DFT results

* CoPtBr<sub>4</sub>, 2D sheet: DFT (PBE) average DOS within approximately ±0.2 eV of the Fermi level 1.120 states/eV per atom, DOS spin polarization near E<sub>F</sub> -35.10 %, largest on-site spin moment 2.195 μ_B
* TaNbAl6 (P4/mmm), -0.5% biaxial strain in the (001) plane: TPSS average DOS within approximately ±0.2 eV of the Fermi level 0.128 states/eV per atom
* Ru7Co (Pmmm), +2.4% biaxial strain in the (001) plane: DFT (PBE) average DOS within approximately ±0.2 eV of the Fermi level 1.265 states/eV per atom, DOS spin polarization near E<sub>F</sub> -8.00 %, largest on-site spin moment 1.281 μ_B, energy relative to the unstrained structure 26.98 meV atom⁻¹, mean in-plane stress σ<sub>∥</sub> (positive = tensile) 13.11 GPa
* InBAs<sub>2</sub> (P3m1, No. 156): SCAN average DOS within approximately ±0.2 eV of the Fermi level 0.142 states/eV per atom
* TaRu<sub>3</sub> (Pm-3m, No. 221), +1.5% [110] uniaxial strain: LDA (VWN) average DOS within approximately ±0.2 eV of the Fermi level 1.143 states/eV per atom, Fermi-surface average of v<sub>F</sub> 4.706 10⁵ m/s
* purple plague (AuAl<sub>2</sub>): rSCAN average DOS within approximately ±0.2 eV of the Fermi level 0.289 states/eV per atom, Fermi-surface average of v<sub>F</sub> 11.38 10⁵ m/s
* NbHfPb₂O₆ (Fm3̄m): DFT (PBE) average DOS within approximately ±0.2 eV of the Fermi level 0.404 states/eV per atom
* B2 CoFe (Pm-3m): DFT (PBE) average DOS within approximately ±0.2 eV of the Fermi level 0.597 states/eV per atom, Fermi-surface average of v<sub>F</sub> 4.477 10⁵ m/s, DOS spin polarization near E<sub>F</sub> -49.56 %, largest on-site spin moment 2.925 μ_B; vs experiment: ordered moment 2.9 μB (for Fe, ordered alloy, neutron diffraction and magnetometer)
* HfPbSe<sub>2</sub>Te<sub>2</sub>, 2D sheet: DFT-LDA average DOS within approximately ±0.2 eV of the Fermi level 0.404 states/eV per atom
* TiWO<sub>4</sub> (Cmmm, No. 65): DFT (PBE) average DOS within approximately ±0.2 eV of the Fermi level 0.624 states/eV per atom, shear modulus (VRH average) 110.0 GPa, E<sub>VRH</sub> 285.4 GPa, Hill-averaged Poisson ratio 0.297, polycrystalline longitudinal elastic wave velocity v<sub>l</sub> 7.171 km/s, isotropic aggregate V<sub>S</sub> 3.853 km/s
* 1T'-TaTe2 (C2/m), +2% uniaxial strain along [100]: DFT-LDA average DOS within approximately ±0.2 eV of the Fermi level 0.360 states/eV per atom
* L12 PdAu<sub>3</sub>: WC (remark: doubtful) average DOS within approximately ±0.2 eV of the Fermi level 0.316 states/eV per atom
* CdIn<sub>2</sub>GeO<sub>6</sub> (P-6m2, No. 187): r2SCAN meta-GGA average DOS within approximately ±0.2 eV of the Fermi level 0.075 states/eV per atom
* Pt<sub>3</sub>PdSi<sub>4</sub> (Pm, No. 6), +2% (010) biaxial strain: DFT (PBEsol) average DOS within approximately ±0.2 eV of the Fermi level 0.254 states/eV per atom, energy relative to the unstrained structure 8.319 meV atom⁻¹, mean in-plane stress σ<sub>∥</sub> (positive = tensile) 4.530 GPa
* IrCu (P-6m2), -1.5% uniaxial strain along [1-100]: DFT (PBE) average DOS within approximately ±0.2 eV of the Fermi level 1.175 states/eV per atom, Fermi-surface average of v<sub>F</sub> 3.074 10⁵ m/s
* Li<sub>2</sub>LaAl (Fm-3m, No. 225): RPBE+D3 average DOS within approximately ±0.2 eV of the Fermi level 0.328 states/eV per atom, shear modulus (VRH average) 24.37 GPa, E<sub>VRH</sub> 59.78 GPa, elastic modulus C<sub>11</sub> 64.13 GPa, elastic modulus C<sub>12</sub> 22.59 GPa, elastic modulus C<sub>44</sub> 27.12 GPa